Computed values

HSE06 hybrid DFT predicts that HgCdPb2Se4 [I-42m, No. 121] has a calculated minimum direct energy gap of 1.314 eV and a reciprocal of the direction-averaged inverse hole effective mass of 0.703 m_0. HISS predicts that β-TiAl2O5 [Cmcm, No. 63] has a bulk modulus B_0 of 216 GPa. MACE-MPA-0 (machine-learned potential) gives In2CS [I-42d, No. 122] (ε_[110] = +4.5%, uniaxial) a mean atomic volume of 21.1 Å³ per atom. r2SCAN meta-GGA gives D03 AlCu3 a mean atomic volume of 12.1 Å³ per atom. optPBE-vdW predicts that Sn3Np [Pm-3m, No. 221] has an electronic DOS in a window of about ±0.4 eV centered on the Fermi energy of 1.704 states/eV per atom and a maximum spin magnetic moment on a single atom of 3.958 μ_B. In the lab, it shows an ordered moment of 0.3 μB (AuCu3 type, for Np, Mössbauer resonance). DFT (PBEsol) predicts that Pt3RhLa2Ge4 [P-4m2, No. 115] has a calculated VBM–CBM gap of 0.00 eV. r2SCAN meta-GGA gives Fe2CoNi [P-6m2] (remark: doubtful: it includes the strain energy of another functional's geometry) an E_form of 0.07 eV atom⁻¹. optPBE-vdW gives NiSi [Pmmn] (+2.25% shear strain between [001] and [010]) a R(589 nm) of 55.62 %, an index of refraction at 589 nm of 3.323, a k (589 nm) of 3.356, an index of refraction at 193 nm of 1.521 and a k (193 nm) of 2.713. In the lab, NiSi (Pnma) shows a refractive index of 2.599 (at 619.9 nm, polycrystalline film). MACE-MPA-0 (machine-learned potential) predicts that Ca2LuPt7P3 [I-4m2] has a c44 of 34.22 GPa, a ν_VRH of 0.364, a polycrystalline longitudinal sound velocity of 3.900 km/s, an isotropic aggregate V_S of 1.806 km/s and a Debye temperature from elastic constants of 232.8 K. HSE12s gives Ga2CoIr [P4/mmm, No. 123] a magnetic moment of 0.30 Bohr magnetons per atom. SevenNet-l3i5 (machine-learned potential) gives PtNi3Nb6 [Amm2, No. 38] (under 8 GPa) (remark: doubtful: it relaxed to a cell whose proportions differ from the given one's by over 8%) a mean atomic volume of 15.2 Å³ per atom. r2SCAN meta-GGA predicts that Zn3Be2S5 [R3m, No. 160] (under 10 GPa) has an a of 3.540 Å, a lattice constant c of 43.94 Å, a crystallographic density D_x of 3.911 g/cc, a mean NN distance of 2.142 Å, a shortest Zn nearest-neighbour distance of 2.225 Å and a maximum distance from Zn to its first-shell neighbors of 2.245 Å. GW (G0W0 from HSE06) predicts that C2Cl4N3P [Cmcm, No. 63] (under 2 GPa) has a calculated VBM–CBM gap of 6.15 eV. HSE06 hybrid DFT gives Cs2CdZnF6 [Fm-3m] an E_form of -2.60 eV atom⁻¹. DFT (PBEsol) predicts that Ga2Ag2STe3 [P1, No. 1] (ordered P1 structure with 67% unlike-atom pairs) has a ΔE vs. C2 order of 0.001 meV per atom. DFT (PBEsol) gives LaRuSnSi [P21/m] a lowest q = 0 optical phonon frequency ν_opt (minus sign if imaginary) of 50.43 cm^-1.